When Al(CH3CH(CH2)CH3)Cp adsorbed on Al-terminated Al3Ta(110) is calculated with rev-vdW-DF2, the shortest bond from adsorbate Al to surface Ta is 2.72 Å, the shortest bond from adsorbate Al to surface Al is 2.77 Å, the shortest bond from adsorbate C to surface Al is 2.42 Å, the longest Al-C bond length within the adsorbate is 2.49 Å and the longest C-C bond length within the adsorbate is 1.54 Å.